Simulation summary

a single Ni adatom on Rh(100); transition-state theory on r²SCAN+rVV10 (remark: this method missed its lab check on barriers); hopping rate per path in the easiest direction at 25 °C: 0.026 s⁻¹; hopping rate per path in the easiest direction at 100 °C: 18 s⁻¹; hopping rate per path in the easiest direction at 250 °C: 33000 s⁻¹; hopping rate per path in the easiest direction at 400 °C: 2.1e+06 s⁻¹
isolated Co atom adsorbed on Cu(111) covered by two pseudomorphic Ni overlayers; transition-state theory on r²SCAN+rVV10 with PBEsol's prefactor (remark: not checked against measurements; the added element's arrangement is assumed; only a scale, as the barrier is under 3 kT); hopping rate per path in the easiest direction at 25 °C: 1.7e+11 s⁻¹; hopping rate per path in the easiest direction at 100 °C: 3.1e+11 s⁻¹; hopping rate per path in the easiest direction at 250 °C: 6.1e+11 s⁻¹; hopping rate per path in the easiest direction at 400 °C: 8.9e+11 s⁻¹
single aluminum atom on the (100) face of gold; transition-state theory on RPBE with r²SCAN+rVV10's prefactor (remark: the same calculation in r2SCAN+rVV10 missed its lab check on barriers); hopping rate per path in the easiest direction at 25 °C: 0.057 s⁻¹; hopping rate per path in the easiest direction at 100 °C: 39 s⁻¹; hopping rate per path in the easiest direction at 250 °C: 65000 s⁻¹; hopping rate per path in the easiest direction at 400 °C: 4e+06 s⁻¹
single Mo atom adsorbed on Pt(111) at a biaxial strain of −3%; transition-state theory on PBEsol with r²SCAN+rVV10's prefactor (remark: not checked against measurements; functionals disagree on its spin); hopping rate per path in the easiest direction at 25 °C: 1e+10 s⁻¹; hopping rate per path in the easiest direction at 100 °C: 3.1e+10 s⁻¹; hopping rate per path in the easiest direction at 250 °C: 1.1e+11 s⁻¹
lone zirconium adatom on monolayer MoTe2; transition-state theory on r²SCAN+rVV10 (remark: this method missed its lab check on barriers); hopping rate per path in the easiest direction at 25 °C: 280000 s⁻¹; hopping rate per path in the easiest direction at 100 °C: 8.3e+06 s⁻¹; hopping rate per path in the easiest direction at 250 °C: 4e+08 s⁻¹; hopping rate per path in the easiest direction at 400 °C: 3.4e+09 s⁻¹
single sodium atom on the (100) face of molybdenum; transition-state theory on RPBE with PBEsol's prefactor (remark: the same calculation in r2SCAN+rVV10 missed its lab check on barriers); hopping rate per path in the easiest direction at 25 °C: 2.5e+10 s⁻¹; hopping rate per path in the easiest direction at 100 °C: 6e+10 s⁻¹
a single Bi adatom on bare NiSi(010), in the setting Pnma, whose b is the shortest axis; transition-state theory on RPBE with r²SCAN+rVV10's prefactor (remark: the same calculation in r2SCAN+rVV10 missed its lab check on barriers; probably depends on the cell's size; the thin slab distorts; the surface is metastable, as it has a lower form); hopping rate per path in the easiest direction at 25 °C: 130000 s⁻¹; hopping rate per path in the easiest direction at 100 °C: 3.3e+06 s⁻¹; hopping rate per path in the easiest direction at 250 °C: 1.3e+08 s⁻¹; hopping rate per path in the easiest direction at 400 °C: 1e+09 s⁻¹